First-principles data

| Compound | Symmetry | Theory | Result |
|---|---|---|---|
| Pd5InAs | P4/mmm | PBEsol | minimum eigenvalue of the electron-phonon resistivity tensor ρ_e-ph at 300 K 8.42 μΩ·cm; resistivity anisotropy ρ_max/ρ_min 1.69; resistivity due to phonon scattering at 77 K, calculated with Ziman's formula 2.09 μΩ·cm; phonon-limited TCR at 300 K 0.353 % per K; τ_Drude(300 K) 40.4 fs; plasma frequency (PBEsol) 3.24 eV |
| TiV2C3 | P-3m1 | PBEsol | minimum eigenvalue of the electron-phonon resistivity tensor ρ_e-ph at 300 K 36.08 μΩ·cm; resistivity anisotropy ρ_max/ρ_min 1.01; resistivity due to phonon scattering at 77 K, calculated with Ziman's formula 2.46 μΩ·cm; phonon-limited TCR at 300 K 0.449 % per K; τ_Drude(300 K) 6.6 fs; plasma frequency (PBEsol) 4.53 eV |
| VOs3B8 | P6_3/mmc | PBEsol | minimum eigenvalue of the electron-phonon resistivity tensor ρ_e-ph at 300 K 4.85 μΩ·cm; resistivity anisotropy ρ_max/ρ_min 5.73; resistivity due to phonon scattering at 77 K, calculated with Ziman's formula 0.90 μΩ·cm; phonon-limited TCR at 300 K 0.452 % per K; τ_Drude(300 K) 24.4 fs; plasma frequency (PBEsol) 4.31 eV |
| TiNbBi2 | P4mm | r2SCAN | minimum eigenvalue of the electron-phonon resistivity tensor ρ_e-ph at 300 K 11.65 μΩ·cm; resistivity anisotropy ρ_max/ρ_min 19.41; r2SCAN electron-phonon resistivity at 77 K in the Ziman approximation 3.16 μΩ·cm; r2SCAN phonon-limited TCR at 300 K 0.355 % per K; Drude relaxation time at 300 K (r2SCAN) 23.6 fs; unscreened plasma frequency ω_p from the r²SCAN functional 3.49 eV |